Simulation summary

Within transition-state theory on rev-vdW-DF2//r²SCAN+rVV10, the reaction MoOCl4 → MoOCl2* + Cl* + Cl* (in which further bonds part too, opening one of the surface's Si-O bonds) on dried a-SiO2 with strained, exposed Si sites and 1.4 free OH/nm² (1.45 nm² cell, gas at 10 Pa) (remark: this method missed its lab check on sticking probabilities; a lower path may exist; one patch of a glass that a learned potential made; the slab has a lower form; with estimated vibrations) is found to have a log10 of the rate constant from the adsorbed state in s⁻¹ at 250 °C of 12.2. The reaction N-[C6H12BO2]* + MoCl5 → N-MoCl4* + [C6H12BO2]Cl at a full inhibitor layer of pinacolborane (bound by HBpin + H* → BC6H12O2* + H2; 1.7 per nm²), less one molecule per cell, on amorphous Si3N4 surface with 4.3 NH2 nm⁻² and 4.3 NH nm⁻² (1.16 nm² cell, gas at 10 Pa) was studied in transition-state theory on optB88-vdW//r²SCAN+rVV10 (remark: not checked against measurements; its edge-sharing tetrahedra may be unusually reactive; one patch of a glass that a learned potential made; the slab has a lower form; with estimated vibrations), where its log10 of the rate constant from the adsorbed state in s⁻¹ at 400 °C equals -11.3. Within transition-state theory on rev-vdW-DF2//r²SCAN+rVV10, the reaction MoO2Br2 → MoO2Br* + Br* at a full inhibitor layer of acetylacetone (enol) (bound by Hacac + OH* → C5H7O2* + H2O; 3.6 per nm²), less one molecule per cell, on amorphous Al2O3 surface with an OH density of 7.2 nm⁻² (1.11 nm² cell, gas at 10 Pa) (remark: not checked against measurements; from a constrained structure, not a true saddle; one patch of a glass that a learned potential made; the slab has a lower form; with estimated vibrations) is found to have a log10 of the rate constant from the adsorbed state in s⁻¹ at 400 °C of 4.9. The reaction [C4H9S]* + Ru(dmbd)(CO)3 → [C4H9S]Ru(dmbd)(CO)2* + CO (Ru(dmbd)(CO)3 = tricarbonyl(2,3-dimethylbutadiene)ruthenium) at a full inhibitor layer of butanethiol (bound by BuSH → C4H9S* + ½ H2; 5.7 per nm²) on bare Ru(0001) (1.57 nm² cell, gas at 10 Pa) was studied in transition-state theory on optB88-vdW//r²SCAN+rVV10 (remark: not checked against measurements; from a constrained structure, not a true saddle; with estimated vibrations), where its log10 of the rate constant from the adsorbed state in s⁻¹ at 250 °C equals -50.9. The reaction O-H* + Ru(tmm)(CO)3 → O-Ru(CO)3(tmm·H)* (Ru(tmm)(CO)3 = tricarbonyl(trimethylenemethane)ruthenium) at a full inhibitor layer of acetylacetone (enol) (bound by Hacac + OH* → C5H7O2* + H2O; 3.3 per nm²) on amorphous HfO2 surface with an OH density of 6.7 nm⁻² (1.19 nm² cell, gas at 10 Pa) was studied in transition-state theory on ωB97M-V//r²SCAN+rVV10 (remark: not checked against measurements; a higher saddle may lie on the way; a surface atom is drawn up, over an unknown barrier; an unconfirmed saddle; one patch of a glass that a learned potential made; with estimated vibrations), where its log10 of the rate constant from the adsorbed state in s⁻¹ at 250 °C equals -22.0. The reaction C2H5O* + H2O → EtOH + OH* at a full inhibitor layer of ethanol (bound by EtOH → C2H5O* + ½ H2; 6.7 per nm²) on pristine W(110) (1.48 nm² cell, gas at 10 Pa) was studied in transition-state theory on optB88-vdW//r²SCAN+rVV10 (remark: r2SCAN+rVV10 missed its lab check on layers' densities and losses; includes a rearrangement of the surface), where its log10 of the rate constant from the adsorbed state in s⁻¹ at 250 °C equals 13.0.